DFT results

## InGaZnO4 (amorphous, low density, 5.24 g/cm³), O atom (bonded to 1 Ga and 3 Zn; to 1 Ga and 2 Zn without the defect; 3.20 Å from the defect) at an O vacancy holding two H (charge 0; as two H on metals; the missing O was bonded to 2 Ga and 2 Zn; nearest metals Ga at 1.8 Å, Zn at 2.1 Å, Ga at 2.7 Å, Zn at 2.7 Å and Zn at 3.6 Å)
r²SCAN results
remark: not checked against measurements; a learned potential made the glass; includes a lasting rearrangement of the glass; with the core hole its sign may differ
O 1s XPS binding energy shift (initial-state approximation) referenced to the mean of all O sites in the defect-free film: -0.20 eV
initial-state O 1s core-level shift (CLS) from the same atom's binding energy in the pristine structure: 0.30 eV